Relaxed structures from a DFT study of an N vacancy near the interface of amorphous Al2O3 on amorphous Si3N4

They can include metastable forms and reference structures, such as a clean host or a free molecule. Learned potentials proposed many of the starting structures, and made any amorphous part.

A periodic cell (Al52N71O78Si54, net moment 1 μB), relaxed in r2SCAN:
255
Lattice="11 0 0 0 11 0 0 0 22.616" pbc="T T T"
Si 0.863 6.202 0.143
Si 5.819 1.131 0.222
N 6.586 2.673 0.197
O 0.098 4.739 0.229
N 4.488 4.842 0.237
N 10.719 1.922 0.408
N 0.106 10.228 0.446
O 10.985 7.516 0.507
Si 5.952 4.182 0.727
Si 10.11 8.886 0.711
N 2.261 3.224 0.779
Al 1.989 9.896 0.76
Al 8.792 2.362 0.948
O 8.591 0.559 1.091
Si 3.154 1.746 1.078
N 2.177 6.047 1.197
N 1.952 0.616 1.334
Si 3.124 4.62 1.261
Si 3.308 7.328 1.419
N 6.87 9.147 1.391
Si 0.285 0.653 1.516
N 8.727 5.991 1.622
N 6.059 0.592 1.812
N 2.491 8.694 2.035
Si 7.486 10.706 1.987
N 6.364 4.637 2.311
N 9.479 8.968 2.262
N 4.707 7.005 2.39
N 4.02 1.897 2.556
Si 8.066 4.72 2.642
Si 8.723 7.409 2.615
Si 5.887 8.342 2.56
N 8.815 3.165 2.662
N 3.63 4.506 2.962
Si 4.885 0.417 3.058
N 10.901 0.322 3.151
Si 5.061 5.455 3.16
N 4.843 9.582 3.175
N 7.158 7.456 3.366
Si 3.189 9.307 3.479
Si 9.686 10.109 3.583
N 8.088 10.779 3.632
Si 3.337 2.965 3.722
N 9.752 7.063 3.9
N 2.837 10.98 3.903
N 1.623 2.581 3.954
Si 1.302 0.878 4.06
Si 8.853 3.165 4.431
N 8.26 4.958 4.409
N 5.62 0.758 4.548
Si 10.291 5.589 4.587
Si 7.189 6.382 4.724
N 5.623 5.659 4.786
Si 7.226 0.448 4.971
Si 0.75 3.703 5.04
N 2.725 8.815 5.13
N 10.066 9.424 5.136
N 7.712 2.199 5.289
N 3.99 2.802 5.355
Si 9.487 7.808 5.425
N 10.245 2.91 5.51
Si 2.704 10.52 5.597
N 1.145 0.264 5.681
Si 4.894 1.41 5.901
N 7.769 7.421 5.958
N 10.371 6.519 6.116
N 7.218 10.296 6.321
Si 10.867 10.399 6.338
Si 5.172 5.529 6.425
Si 2.949 7.838 6.492
N 3.811 0.299 6.62
N 1.492 3.695 6.614
Si 3.167 3.439 6.731
N 4.632 7.244 6.7
Si 7.197 2.918 6.799
N 9.727 0.517 6.985
Si 7.272 8.638 7.036
N 3.776 4.955 7.089
N 6.062 1.655 7.18
Si 10.053 2.18 7.169
N 6.285 4.396 7.251
N 1.851 6.736 7.275
Si 8.356 10.707 7.539
Si 0.169 6.448 7.567
N 0.463 9.434 7.616
N 8.778 9.04 7.732
N 8.635 2.887 7.825
N 3.209 8.984 7.843
Si 3.54 0.832 8.228
N 3.517 2.526 8.153
Si 0.88 3.897 8.229
Si 4.585 7.999 8.225
Si 2.931 5.835 8.288
N 0.24 2.349 8.527
N 10.696 5.048 8.523
N 6.221 8.402 8.524
Si 10.171 8.875 8.613
Si 1.841 9.645 8.632
N 2.066 0.311 8.838
Si 6.279 1.138 8.827
N 10.627 7.351 8.918
Si 6.057 4.088 9.038
N 7.637 0.088 9.055
N 2.16 4.595 9.14
N 4.79 0.483 9.37
N 3.848 6.886 9.393
Si 8.31 3.256 9.484
N 6.713 2.574 9.579
Si 3.29 3.423 9.629
N 7.533 4.834 9.578
Si 1.202 1.512 9.711
N 4.691 4.315 10.021
Si 10.581 6.063 9.966
N 9.953 9.802 9.979
Si 6.225 8.443 10.263
N 1.62 9.129 10.264
Si 8.413 10.339 10.426
N 2.362 2.428 10.651
Al 3.096 8.122 10.694
N 9.361 3.074 10.834
N 4.733 9.11 10.831
Si 7.678 5.757 10.906
O 6.311 6.758 10.851
Si 4.614 10.852 10.938
N 0.308 0.822 11.022
O 9.225 6.215 10.951
Si 0.326 10.028 10.974
Al 4.588 5.817 11.054
O 0.732 5.999 11.072
N 7.501 9.055 11.182
Si 9.865 1.602 11.578
N 8.682 0.43 11.681
O 3.285 0.083 11.952
O 3.454 6.921 11.957
N 5.697 0.462 12.112
Al 2.664 1.744 12.331
Al 9.23 4.012 12.433
O 7.668 4.984 12.443
O 0.01 9.541 12.439
O 4.975 5.169 12.803
Al 0.95 5.826 12.769
Al 7.366 0.322 12.884
Al 7.301 8.476 12.963
O 3.994 2.779 13.076
O 9.843 2.34 13.198
O 1.991 4.457 13.341
O 10.569 4.735 13.253
Al 5.366 1.785 13.423
Al 4.72 10.273 13.379
Al 4.302 7.288 13.491
O 6.162 7.257 13.48
O 1.443 1.712 13.723
O 1.172 7.197 13.737
Al 9.935 9.733 13.71
Al 6.492 5.502 13.816
O 8.875 8.277 13.8
O 7.101 1.802 13.915
Al 0.628 3.375 13.905
Al 3.684 4.414 13.928
O 3.929 8.892 13.942
O 6.619 9.867 13.876
O 8.748 10.92 14.257
O 4.484 0.621 14.476
Al 8.808 1.722 14.845
O 3.823 6.178 14.78
O 0.269 9.878 14.898
Al 0.882 8.217 15.029
Al 0.995 0.547 15.059
O 5.957 4.284 15.149
O 7.864 5.974 15.08
Al 8.814 7.429 15.396
O 8.751 3.433 15.494
Al 7.466 10.269 15.546
O 3.385 3.684 15.647
O 10.502 1.274 15.718
O 0.549 3.585 15.681
O 10.524 7.406 15.958
O 2.336 0.138 16.112
Al 4.255 0.267 16.192
Al 7.467 4.575 16.181
Al 3.097 6.775 16.236
O 2.192 8.293 16.21
O 8.094 8.776 16.325
O 8.163 0.876 16.434
O 6.026 10.705 16.42
Al 4.944 3.466 16.496
O 1.752 5.69 16.592
Al 10.071 3.58 16.656
Al 1.974 3.936 16.68
O 4.866 1.768 16.899
Al 0.167 6.302 17.183
Al 6.608 1.31 17.289
O 9.78 5.197 17.347
Al 2.327 9.731 17.275
Al 9.903 0.813 17.358
O 6.81 3.196 17.352
O 6.796 5.68 17.556
O 4.148 6.831 17.643
O 3.981 10.118 17.593
O 9.592 2.495 17.975
O 9.559 10.189 18.049
O 4.533 4.169 18.083
Al 5.843 6.978 18.217
Al 8.197 8.96 18.21
O 1.488 3.423 18.302
O 6.35 8.615 18.294
O 0.475 0.802 18.357
O 1.338 9.276 18.615
Al 5.403 10.102 18.645
Al 6.296 4.334 18.739
O 6.688 0.386 18.837
O 0.814 6.445 18.803
O 8.96 7.444 18.8
Al 9.166 5.765 19.347
Al 3.653 6.218 19.278
Al 10.963 10.284 19.282
Al 1.46 1.913 19.412
Al 9.206 3.148 19.54
Al 3.999 3.367 19.638
O 7.902 4.46 19.593
O 3.248 1.787 19.688
O 10.333 4.479 19.768
O 5.367 6.148 19.82
Al 1.088 4.814 19.912
Al 1.267 7.826 19.862
O 2.931 4.793 19.971
O 3.083 7.717 19.991
O 7.995 9.446 20.06
O 5.681 3.413 20.175
O 4.503 10.168 20.17
Al 7.88 0.281 20.295
O 8.095 2.072 20.351
O 10.845 8.777 20.404
O 9.776 0.256 20.45
Al 9.19 8.178 20.592
O 1.387 0.529 20.705
O 1.023 3.141 20.907
Al 3.303 0.348 20.961
O 9.062 6.446 21.065
Al 7.198 3.392 21.203
O 1.131 6.319 21.156
Al 4.085 8.705 21.176
O 5.902 8.092 21.455
Al 10.918 0.508 21.701
O 6.73 0.052 21.79
Al 5.316 6.335 21.83
O 2.845 9.759 21.886
O 8.78 3.715 22.241
O 6.812 5.246 22.186
Al 7.035 9.233 22.194
O 8.846 8.779 22.274
N 4.168 1.2 22.408
Al 8.688 5.467 22.489
O 3.906 7.451 22.491
Si 0.77 3.25 22.562

A periodic cell (Al52N71O78Si54, charge +3), relaxed in r2SCAN:
255
Lattice="11 0 0 0 11 0 0 0 22.616" pbc="T T T"
Si 5.821 1.068 0.144
Si 0.848 6.197 0.18
N 6.579 2.599 0.298
O 0.112 4.719 0.269
N 4.514 4.829 0.284
N 10.765 1.923 0.42
N 0.106 10.232 0.456
O 10.972 7.523 0.615
Si 10.098 8.901 0.702
Al 1.997 9.875 0.737
N 2.301 3.197 0.795
Si 5.973 4.153 0.766
Al 8.88 2.393 0.947
Si 3.196 1.715 1.047
O 8.633 0.617 1.085
N 2.166 6.016 1.241
N 2 0.587 1.348
Si 3.137 4.604 1.272
Si 3.291 7.301 1.406
N 6.554 9.57 1.384
Si 0.338 0.658 1.508
N 8.782 6.013 1.626
N 6.029 0.086 1.689
N 2.48 8.675 2.03
Si 7.759 10.682 2.056
N 9.3 9.117 2.229
N 6.437 4.639 2.339
N 4.702 6.986 2.384
N 4.138 1.841 2.509
Si 8.148 4.729 2.626
Si 8.769 7.431 2.611
Si 5.789 8.341 2.622
N 8.88 3.168 2.676
N 3.681 4.482 2.967
Si 4.767 0.29 3.149
N 10.957 0.336 3.148
Si 5.106 5.438 3.156
N 7.17 7.53 3.265
N 4.777 9.507 3.296
Si 3.102 9.255 3.51
Si 9.747 10.177 3.645
Si 3.416 2.937 3.692
N 8.163 10.888 3.696
N 1.655 2.616 3.919
N 9.777 7.151 3.914
N 2.892 10.992 3.904
Si 1.344 0.903 4.062
Si 8.82 3.097 4.425
N 8.456 5.002 4.397
N 5.63 0.746 4.525
Si 10.241 5.68 4.679
Si 7.227 6.448 4.675
N 5.709 5.672 4.766
Si 7.217 0.479 5.022
Si 0.661 3.62 5.004
N 2.645 8.822 5.138
N 10.119 9.472 5.146
N 7.65 2.238 5.293
N 4.008 2.791 5.325
N 10.209 2.832 5.464
Si 9.475 7.906 5.485
Si 2.725 10.521 5.631
N 1.179 0.296 5.673
Si 4.91 1.415 5.901
N 7.755 7.497 5.893
N 10.348 6.598 6.153
N 7.221 10.311 6.325
Si 5.199 5.568 6.417
Si 10.904 10.441 6.369
N 1.475 3.806 6.482
Si 2.936 7.855 6.498
N 3.843 0.298 6.618
Si 3.164 3.473 6.675
N 4.639 7.283 6.673
Si 7.179 2.954 6.829
N 9.727 0.53 6.985
N 3.775 4.989 7.013
Si 7.249 8.656 7.049
N 6.064 1.668 7.175
Si 10.035 2.184 7.189
N 1.85 6.745 7.242
N 6.287 4.431 7.252
Si 8.369 10.702 7.545
Si 0.181 6.494 7.593
N 0.469 9.451 7.623
N 8.814 9.019 7.667
N 8.636 2.922 7.814
N 3.202 9.011 7.822
N 3.477 2.552 8.094
Si 3.54 0.859 8.224
Si 0.866 3.947 8.162
Si 4.583 8.026 8.221
Si 2.948 5.855 8.254
N 0.277 2.382 8.441
N 10.678 5.078 8.49
N 6.228 8.408 8.516
Si 10.178 8.884 8.626
Si 1.847 9.669 8.646
N 2.059 0.338 8.81
Si 6.276 1.143 8.833
N 7.625 0.073 9.039
Si 6.056 4.111 9.049
N 10.671 7.377 8.951
N 2.155 4.61 9.06
N 4.777 0.527 9.376
N 3.84 6.903 9.362
Si 8.311 3.289 9.49
N 6.721 2.59 9.556
Si 3.27 3.441 9.592
N 7.526 4.858 9.581
Si 1.195 1.542 9.687
N 4.669 4.331 9.992
Si 10.578 6.066 9.974
N 9.93 9.812 9.976
Si 6.213 8.454 10.272
N 1.613 9.155 10.266
Si 8.394 10.351 10.439
N 2.343 2.464 10.621
Al 3.085 8.13 10.695
N 9.372 3.11 10.821
O 6.297 6.771 10.845
N 4.711 9.126 10.783
Si 7.676 5.781 10.914
O 9.218 6.252 10.934
Si 4.586 10.867 10.945
N 0.279 0.853 10.973
Si 0.314 10.06 10.969
Al 4.587 5.811 11.071
O 0.733 5.949 11.064
N 7.482 9.07 11.194
Si 9.847 1.626 11.568
N 8.647 0.473 11.658
O 3.246 0.118 11.915
O 3.452 6.921 11.943
N 5.673 0.448 12.13
Al 2.641 1.77 12.316
Al 9.22 4.023 12.444
O 7.666 5.005 12.44
O 10.997 9.612 12.443
O 4.968 5.159 12.801
Al 0.938 5.822 12.772
Al 7.354 0.329 12.887
Al 7.287 8.477 12.976
O 3.974 2.778 13.08
O 9.815 2.349 13.19
O 10.555 4.743 13.269
Al 5.344 1.784 13.436
O 1.979 4.459 13.352
Al 4.734 10.269 13.415
Al 4.28 7.29 13.492
O 6.142 7.258 13.479
O 1.417 1.72 13.713
O 1.154 7.212 13.714
Al 9.926 9.729 13.725
Al 6.477 5.504 13.821
O 8.868 8.271 13.795
O 7.081 1.804 13.922
Al 0.616 3.385 13.919
Al 3.671 4.411 13.937
O 3.9 8.896 13.923
O 6.599 9.864 13.901
O 8.728 10.918 14.243
O 4.484 0.617 14.505
Al 8.79 1.724 14.834
O 3.806 6.176 14.78
O 0.249 9.865 14.92
Al 0.977 0.543 15.046
Al 0.876 8.207 15.028
O 7.845 5.97 15.089
O 5.936 4.284 15.166
Al 8.811 7.415 15.381
O 8.732 3.434 15.502
Al 7.437 10.266 15.555
O 10.483 1.27 15.716
O 0.529 3.599 15.699
O 3.37 3.68 15.664
O 10.516 7.382 15.962
O 2.307 0.139 16.121
Al 4.215 0.27 16.215
Al 7.445 4.571 16.185
Al 3.1 6.772 16.246
O 2.179 8.281 16.22
O 8.094 8.767 16.32
O 8.139 0.861 16.423
Al 4.927 3.464 16.508
O 5.999 10.662 16.492
O 1.762 5.688 16.648
Al 10.047 3.579 16.661
Al 1.96 3.93 16.692
O 4.862 1.763 16.914
Al 0.165 6.294 17.193
Al 9.877 0.803 17.348
Al 6.601 1.311 17.292
Al 2.282 9.722 17.279
O 6.812 3.185 17.371
O 9.768 5.192 17.4
O 6.803 5.668 17.589
O 3.929 10.124 17.622
O 4.159 6.825 17.654
O 9.572 2.481 17.976
O 4.543 4.165 18.113
O 9.48 10.204 18.119
Al 5.845 6.964 18.236
Al 8.18 8.928 18.172
O 1.482 3.415 18.323
O 6.365 8.601 18.331
O 0.448 0.78 18.365
O 1.278 9.245 18.617
Al 5.407 10.104 18.587
O 6.708 0.386 18.844
Al 6.308 4.305 18.754
O 0.74 6.426 18.847
O 8.939 7.461 18.847
Al 9.193 5.75 19.325
Al 3.643 6.205 19.274
Al 10.935 10.272 19.293
Al 1.462 1.894 19.391
Al 9.19 3.149 19.527
Al 3.994 3.358 19.648
O 7.9 4.459 19.625
O 3.253 1.768 19.682
O 10.327 4.446 19.817
Al 1.081 4.792 19.913
O 5.346 6.164 19.866
Al 1.231 7.814 19.879
O 2.923 4.79 19.995
O 3.047 7.701 19.98
Al 7.909 0.308 20.243
O 5.678 3.404 20.22
O 7.926 9.433 20.213
O 4.54 10.128 20.165
O 8.113 2.082 20.393
O 9.768 0.243 20.478
O 10.818 8.781 20.469
Al 9.174 8.149 20.613
O 1.395 0.512 20.701
Al 3.312 0.313 20.909
O 1.054 3.129 20.927
O 9.079 6.431 21.079
Al 7.191 3.373 21.241
O 1.109 6.337 21.203
Al 4.063 8.667 21.152
O 5.889 8.063 21.554
O 6.744 0.097 21.736
Al 10.935 0.518 21.692
Al 5.304 6.296 21.822
O 2.849 9.742 21.871
Al 7.045 9.305 21.962
O 6.818 5.195 22.208
O 8.767 3.709 22.308
N 4.181 1.156 22.374
O 8.764 8.71 22.372
Al 8.689 5.463 22.483
O 3.857 7.41 22.478
Si 0.812 3.249 22.562

A periodic cell (Al52N71O78Si54, charge +2, net moment 1 μB), relaxed in r2SCAN:
255
Lattice="11 0 0 0 11 0 0 0 22.616" pbc="T T T"
Si 0.9 6.127 0.117
Si 5.894 1.172 0.202
N 6.692 2.712 0.191
O 0.125 4.683 0.237
N 10.659 1.904 0.279
N 4.549 4.822 0.272
N 0.067 10.182 0.383
O 0.032 7.439 0.498
Si 10.154 8.775 0.717
Al 8.734 2.471 0.829
N 2.291 3.196 0.767
Si 6.044 4.234 0.758
Al 1.935 9.938 0.801
Si 3.177 1.73 1.052
O 8.847 0.505 1.183
N 2.189 5.986 1.201
Si 3.171 4.591 1.268
N 6.893 9.22 1.255
Si 10.624 0.556 1.397
Si 3.251 7.312 1.396
N 1.866 0.671 1.453
N 6.253 0.695 1.806
N 8.782 6.003 1.764
N 2.409 8.662 2.037
Si 7.563 10.658 1.989
N 4.685 7.028 2.333
Si 5.78 8.452 2.346
N 9.593 8.853 2.327
N 6.472 4.643 2.364
N 4.06 1.849 2.533
N 8.875 3.039 2.604
Si 8.198 4.636 2.747
Si 8.586 7.471 2.66
N 4.756 9.682 2.937
Si 5.024 0.447 2.971
N 3.713 4.492 2.971
N 10.866 0.27 3.065
Si 1.535 0.842 3.143
Si 5.139 5.491 3.144
N 6.991 7.747 3.273
Si 3.154 9.303 3.451
Si 9.741 10.046 3.64
N 8.126 10.695 3.642
Si 3.417 2.949 3.714
N 1.717 2.421 3.85
N 2.739 10.917 3.858
N 9.005 7.077 4.271
Si 8.992 2.915 4.4
N 5.634 0.652 4.531
N 8.652 4.636 4.486
N 5.782 5.767 4.748
Si 7.133 6.846 4.675
Si 9.958 5.745 4.837
Si 7.243 0.386 4.978
N 2.712 8.9 5.144
N 10.105 9.453 5.202
N 7.742 2.102 5.271
N 4.086 2.778 5.317
Si 0.967 2.32 5.394
N 10.309 2.61 5.54
Si 2.597 10.654 5.535
N 1.115 0.531 5.822
Si 9.227 8.033 5.831
Si 4.921 1.35 5.878
N 7.502 7.521 6.143
N 10.236 6.705 6.252
Si 5.255 5.58 6.393
N 7.202 10.293 6.367
Si 10.905 10.48 6.382
N 1.591 3.488 6.489
Si 2.966 7.913 6.495
N 3.77 0.315 6.581
Si 3.286 3.436 6.703
N 4.65 7.295 6.725
Si 7.191 2.898 6.759
N 3.802 4.999 6.965
N 9.721 0.48 7.106
N 6.074 1.619 7.156
N 6.276 4.368 7.221
N 1.87 6.745 7.186
Si 7.086 8.72 7.203
Si 9.982 2.135 7.265
Si 0.217 6.508 7.579
N 8.822 8.945 7.631
N 0.473 9.449 7.629
Si 8.366 10.667 7.564
N 8.599 2.909 7.819
N 3.203 9.005 7.88
N 3.615 2.534 8.141
Si 0.902 3.871 8.094
Si 3.547 0.837 8.213
Si 2.957 5.842 8.205
Si 4.543 8.004 8.282
N 10.738 5.053 8.412
N 0.228 2.367 8.505
N 6.152 8.458 8.647
Si 10.199 8.852 8.636
Si 1.844 9.68 8.659
N 2.065 0.351 8.834
Si 6.265 1.101 8.816
Si 6.024 4.058 9.017
N 2.179 4.571 8.986
N 10.723 7.354 8.975
N 7.606 0.006 9.05
N 4.782 0.435 9.357
N 3.805 6.87 9.394
Si 8.268 3.261 9.492
N 6.691 2.542 9.564
Si 3.283 3.428 9.596
N 7.481 4.824 9.569
Si 1.186 1.537 9.711
Si 10.605 5.995 9.931
N 4.671 4.319 10.006
N 9.903 9.772 9.983
N 1.601 9.161 10.281
Si 6.167 8.446 10.376
Si 8.378 10.322 10.459
N 2.329 2.477 10.632
Al 3.046 8.106 10.726
N 9.344 3.093 10.815
Si 7.667 5.752 10.893
O 9.228 6.174 10.884
O 6.29 6.754 10.864
N 4.673 9.1 10.908
N 0.262 0.834 10.981
O 0.744 5.861 11.039
Si 0.291 10.047 10.974
Si 4.572 10.852 10.952
Al 4.573 5.794 11.072
N 7.47 9.056 11.245
Si 9.831 1.616 11.563
N 8.636 0.461 11.657
O 3.237 0.129 11.92
O 3.426 6.888 11.965
N 5.671 0.436 12.125
Al 2.649 1.779 12.316
Al 9.225 4.024 12.428
O 7.671 5.003 12.434
O 10.97 9.586 12.44
O 4.974 5.148 12.799
Al 0.95 5.8 12.751
Al 7.349 0.307 12.889
Al 7.294 8.463 13.019
O 3.988 2.772 13.075
O 9.817 2.341 13.179
O 1.988 4.444 13.347
O 10.563 4.731 13.26
Al 5.351 1.769 13.428
Al 4.729 10.248 13.404
O 6.137 7.249 13.493
Al 4.277 7.284 13.498
O 1.426 1.713 13.704
O 1.147 7.206 13.676
Al 9.931 9.716 13.744
Al 6.483 5.495 13.815
O 8.876 8.26 13.817
O 7.087 1.789 13.916
Al 0.62 3.371 13.907
Al 3.681 4.403 13.929
O 3.895 8.885 13.946
O 6.599 9.856 13.916
O 8.733 10.905 14.243
O 4.495 0.603 14.496
Al 8.799 1.716 14.823
O 3.819 6.161 14.782
O 0.278 9.856 14.907
Al 0.999 0.535 15.035
Al 0.899 8.193 15.003
O 7.862 5.966 15.075
O 5.958 4.277 15.153
Al 8.824 7.406 15.403
O 8.748 3.428 15.478
O 3.388 3.662 15.644
Al 7.453 10.26 15.565
O 10.499 1.254 15.693
O 0.547 3.575 15.684
O 10.539 7.387 15.945
O 2.337 0.134 16.1
Al 4.249 0.266 16.21
Al 7.469 4.572 16.173
Al 3.114 6.758 16.247
O 2.207 8.269 16.187
O 8.091 8.755 16.33
O 8.159 0.866 16.419
Al 4.948 3.459 16.485
O 6.024 10.672 16.49
Al 10.061 3.584 16.637
O 1.768 5.672 16.595
Al 1.98 3.92 16.67
O 4.889 1.764 16.902
Al 0.182 6.285 17.165
Al 2.319 9.712 17.244
Al 9.904 0.807 17.332
Al 6.625 1.314 17.295
O 6.846 3.191 17.355
O 9.779 5.196 17.351
O 6.809 5.687 17.564
O 3.956 10.125 17.617
O 4.155 6.838 17.663
O 9.607 2.484 17.953
O 4.573 4.165 18.075
O 9.509 10.188 18.056
Al 5.85 6.976 18.237
Al 8.183 8.937 18.197
O 0.485 0.775 18.348
O 1.523 3.407 18.302
O 6.366 8.615 18.335
O 1.299 9.233 18.555
Al 5.415 10.117 18.619
Al 6.327 4.325 18.716
O 0.803 6.429 18.795
O 8.96 7.459 18.836
O 6.726 0.398 18.854
Al 10.944 10.239 19.215
Al 3.653 6.256 19.303
Al 1.511 1.892 19.377
Al 9.207 5.765 19.354
Al 9.243 3.152 19.509
Al 4.034 3.388 19.625
O 7.927 4.469 19.593
O 3.305 1.799 19.686
O 10.364 4.465 19.762
Al 1.258 7.812 19.833
Al 1.119 4.785 19.887
O 5.36 6.176 19.852
O 2.959 4.802 19.962
O 3.061 7.758 19.995
O 5.716 3.442 20.187
O 7.965 9.442 20.189
O 4.534 10.176 20.178
Al 7.928 0.319 20.271
O 9.812 0.236 20.404
O 8.167 2.103 20.389
O 10.862 8.777 20.401
Al 9.22 8.162 20.607
O 1.48 0.53 20.695
Al 3.368 0.364 20.944
O 1.066 3.116 20.891
O 1.155 6.271 21.139
O 9.108 6.44 21.079
Al 7.25 3.464 21.165
Al 4.066 8.73 21.198
O 5.859 8.117 21.483
Al 10.998 0.479 21.607
O 6.823 0.139 21.794
Al 5.307 6.358 21.832
Al 7.088 9.266 22.033
O 2.887 9.828 21.971
O 8.793 3.837 22.235
O 6.841 5.347 22.249
O 8.875 8.684 22.319
N 4.226 1.191 22.428
Si 0.79 3.208 22.535
O 3.844 7.434 22.468
Al 8.698 5.563 22.558
